Formula & Symmetry & Functional & Result \\
\hline
NbFeSn & No. 216 & DFT (r2SCAN) & mean net atomic charge of Nb from Bader analysis 0.97 e; mean net atomic charge of Fe from Bader analysis -0.68 e; mean net atomic charge of Sn from Bader analysis -0.29 e \\
YVRh$_2$Sb$_2$ & No. 31 & DFT (r2SCAN) & mean net atomic charge of Y from Bader analysis 1.67 e; mean net atomic charge of V from Bader analysis 1.21 e; mean net atomic charge of Rh from Bader analysis -1.15 e; mean net atomic charge of Sb from Bader analysis -0.29 e \\
V$_7$Al$_{45}$ & No. 12 & DFT (r2SCAN) & mean net atomic charge of V from Bader analysis -0.46 e; mean net atomic charge of Al from Bader analysis 0.07 e \\
Hf$_6$Sn$_2$P & No. 189 & DFT (r2SCAN) & mean net atomic charge of Hf from Bader analysis 0.95 e; mean net atomic charge of Sn from Bader analysis -1.74 e; mean net atomic charge of P from Bader analysis -2.23 e \\
CoGeOSe & No. 29 & DFT (r2SCAN) & mean net atomic charge of Co from Bader analysis 0.94 e; mean net atomic charge of Ge from Bader analysis 1.17 e; mean net atomic charge of O from Bader analysis -1.29 e; mean net atomic charge of Se from Bader analysis -0.82 e \\
FeVO4 & Imma & r2SCAN+U & mean net atomic charge of Fe from Bader analysis 2.00 e; mean net atomic charge of V from Bader analysis 2.33 e; mean net atomic charge of O from Bader analysis -1.08 e \\
C$_4$H$_{10}$CuN$_2$O$_4$ & No. 12 & r2SCAN+rVV10 & mean net atomic charge of N from Bader analysis -1.16 e; mean net atomic charge of H from Bader analysis 0.28 e; mean net atomic charge of Cu from Bader analysis 1.16 e; mean net atomic charge of C from Bader analysis 0.85 e; mean net atomic charge of O from Bader analysis -1.26 e \\
C$_{13}$H$_{13}$NO$_3$S & No. 4 & r2SCAN+rVV10 & mean net atomic charge of C from Bader analysis 0.06 e; mean net atomic charge of H from Bader analysis 0.10 e; mean net atomic charge of O from Bader analysis -1.32 e; mean net atomic charge of N from Bader analysis -1.40 e; mean net atomic charge of S from Bader analysis 3.22 e \\